First-principles data

Compound, Symmetry, Functional, Result
HgTeF6, P-31c, r2SCAN shifted to the HSE06 gap, onset of direct absorption at 1 per μm 3.15 eV; calculated onset above band gap 0.26 eV; onset of direct absorption at 10 per μm 3.40 eV; direct absorption at 589 nm 0.00 per μm; efficiency of an ideal solar cell 0.5 μm thick by direct absorption 2.8 %
BaPo, Fm-3m, r2SCAN+rVV10, electron density of states mass 0.93 m_e; effective density of conduction states at 300 K 2.3e+19 per cm³; distance to the next conduction band 2.56 eV; hole mass 0.58 m_e; hole density of states mass 1.4 m_e; effective density of valence states at 300 K 4e+19 per cm³
monoclinic As2Cs2O6Pu, C2/m, hybrid DFT (HSE06), calculated band gap 2.63 eV
rhombohedral CdInPS, R3m, r2SCAN with spin–orbit coupling, valence spin splitting 0.00 meV; conduction spin splitting 0.00 meV